| compound | case | method | effective coordination number of lanthanum | mean La bond length [Å] | effective coordination number of hafnium | mean Hf bond length [Å] | effective coordination number of niobium | mean Nb bond length [Å] |
|---|---|---|---|---|---|---|---|---|
| HfO₂:(La,Nb) in the polar Pca2₁ phase, on 6.25% and 6.25% of cation sites respectively | epitaxially strained to the (001) plane of the polar phase at 0% biaxial strain, in its own lowest-energy orientation, single Hf₂₈La₂Nb₂O₆₄ SQS | r2SCAN+rVV10 | 6.8 | 2.368 | 6.7 | 2.133 | 6.4 | 2.043 |